Relaxed structures from a DFT study of the aqueous cleavage of the Si-H bond of SiH-H on an edge of a ten-atom cage cut from silicon and capped with H, as on a (100) face (a cluster model of silicon) by water (helped by NH3); 3 further explicit waters

They can include metastable forms and fragments. Learned potentials proposed many of the starting structures.

The reactants' complex (27 H, 1 N, 4 O and 10 Si atoms, singlet), relaxed in B3LYP-D4 in a continuum of water:
42
pbc="F F F"
Si -3.487 1.175 1.297
Si -2.819 0.086 3.265
Si -1.104 1.331 4.275
Si 0.73 1.488 2.818
Si 0.069 2.545 0.829
Si -1.671 1.337 -0.18
Si -0.879 -0.81 -0.698
Si -0.204 -1.898 1.27
Si -2.031 -2.061 2.734
Si 1.499 -0.675 2.327
H 1.891 -1.363 3.589
O 2.022 0.161 -3.974
N -0.419 1.455 -4.103
O 1.689 -2.498 -3.613
O 3.199 0.391 -1.427
O 3.102 -2.361 -1.265
H -3.996 2.537 1.622
H -4.594 0.417 0.649
H -3.978 -0.021 4.199
H -1.604 2.693 4.61
H -0.681 0.675 5.544
H 1.82 2.275 3.466
H 1.23 2.609 -0.105
H -0.366 3.941 1.112
H -2.102 2.031 -1.428
H 0.264 -0.707 -1.64
H -1.953 -1.601 -1.36
H 0.299 -3.264 0.938
H -3.122 -2.853 2.1
H -1.618 -2.768 3.979
H 2.701 -0.602 1.454
H 1.138 0.637 -3.997
H 2.408 0.353 -3.09
H -1.205 0.819 -3.95
H -0.511 2.199 -3.407
H -0.567 1.89 -5.016
H 1.782 -1.529 -3.825
H 2.156 -2.962 -4.323
H 3.143 -0.578 -1.241
H 2.598 0.806 -0.79
H 2.597 -2.784 -0.555
H 2.574 -2.515 -2.089

The products' complex (27 H, 1 N, 4 O and 10 Si atoms, singlet), relaxed in B3LYP-D4 in a continuum of water:
42
pbc="F F F"
Si 3.553 2.569 -1.145
Si 3.056 2.911 1.123
Si 3.215 0.869 2.269
Si 1.697 -0.679 1.368
Si 2.26 -1.009 -0.887
Si 2.054 1.012 -2.061
Si -0.129 1.848 -1.849
Si -0.649 2.164 0.418
Si 0.863 3.722 1.312
Si -0.53 0.092 1.547
H -1.318 -2.126 -3.54
O -4.187 -3.103 -0.345
N -1.239 -3.171 -0.468
O -1.595 -0.971 0.955
O -3.43 -0.441 -0.889
O -3.341 -2.471 2.267
H 4.951 2.072 -1.288
H 3.457 3.861 -1.882
H 4.016 3.896 1.704
H 2.925 1.09 3.715
H 4.608 0.348 2.17
H 1.858 -1.979 2.089
H 3.659 -1.509 -1.013
H 1.37 -2.035 -1.5
H 2.38 0.799 -3.503
H -0.237 3.13 -2.603
H -1.088 0.89 -2.467
H -2.029 2.732 0.511
H 0.751 5.026 0.598
H 0.549 3.973 2.747
H -0.76 0.38 3.002
H -1.312 -1.482 -3.133
H -4.044 -2.193 -0.69
H -1.255 -2.266 0.117
H -2.226 -3.46 -0.586
H -2.712 -0.566 -0.202
H -4.03 -2.99 0.62
H -2.954 -0.281 -1.717
H -0.711 -3.907 0.011
H -0.819 -2.995 -1.386
H -2.675 -1.845 1.855
H -3.953 -1.904 2.759

An intermediate (27 H, 1 N, 4 O and 10 Si atoms, singlet), relaxed in B3LYP-D4 in a continuum of water:
42
pbc="F F F"
Si -1.013 -3.551 2.788
Si -2.307 -3.581 0.831
Si -0.899 -3.459 -1.041
Si 0.551 -1.608 -1.018
Si 1.718 -1.633 1.021
Si 0.261 -1.582 2.857
Si -1.117 0.298 2.602
Si -2.184 0.164 0.511
Si -3.646 -1.658 0.776
Si -0.506 0.447 -1.461
H -1.686 0.436 -2.373
O 0.673 0.972 -2.763
N 2.234 2.594 0.607
O 0.776 3.632 -3.156
O 0.799 4.664 -0.632
O 3.131 1.198 -1.662
H -1.91 -3.627 3.978
H -0.117 -4.742 2.845
H -3.099 -4.847 0.778
H -0.073 -4.7 -1.134
H -1.741 -3.42 -2.274
H 1.586 -1.912 -2.061
H 2.655 -0.475 1.092
H 2.558 -2.866 1.08
H 1.053 -1.548 4.125
H -1.995 0.426 3.806
H -0.21 1.49 2.641
H -3.102 1.366 0.533
H -4.568 -1.788 -0.394
H -4.527 -1.635 1.985
H -0.154 1.682 -0.707
H 0.665 0.427 -3.566
H 2.266 1.105 -2.146
H 1.626 1.998 1.179
H 2.999 2.948 1.19
H 1.675 3.394 0.219
H 0.699 2.643 -3.069
H 0.02 3.901 -3.699
H 0.731 4.316 -1.56
H -0.116 4.716 -0.316
H 2.622 2.038 -0.196
H 3.673 1.778 -2.216
